DFT results

clean TiN(100) surface, surface Ti atom (bonded to H and 5 N, and to B of the adsorbate; 0.1 Å below the adsorbate-free surface's top heavy atom; one of 2 alike) beside intact adsorbed BH3, surface concentration Γ = 0.86 nm⁻² by PBEsol ΔSCF on r²SCAN+rVV10 geometries (remark: its lab check passed, but had no case like this) => Ti 2p3/2 binding energy shift relative to the substrate peak 0.06 eV
amorphous In-Ga oxide (In:Ga = 1:2), Ga atom (bonded to 4 O; 3.71 Å from the defect) at an O vacancy (charge 0; the missing O was bonded to 2 In and 1 Ga; nearest metals Ga at 1.5 Å, In at 1.8 Å, In at 2.3 Å, Ga at 3.4 Å and Ga at 3.4 Å) by LAK on r²SCAN geometries (remark: such values missed their lab check; a learned potential made the glass) => gallium-71 quadrupolar coupling C_Q 22.3 MHz
Al(CH3)3F* + PtF5* → Al(CH3)2F* + Pt(CH3)F5* on Pt(111) by RPBE//rev-vdW-DF2 (remark: a bond is so stretched that an adsorbate may be little more than its pieces; a lower minimum lies just before the saddle; only an estimate, as no saddle converged) => Ea relative to separately adsorbed reactants 0.92 eV
otherwise H-covered Ge(001) with a (2×1) reconstruction, reaction Br* + H* → HBr(g) (recombinative desorption) at facing atoms of two dimer rows (Ge-Br and Ge-H), A = 2.56 nm² per surface cell by RPBE//r²SCAN+rVV10 (remark: r2SCAN+rVV10 missed its lab check on barriers; a spin crossing wasn't calculated) => Ea 2.11 eV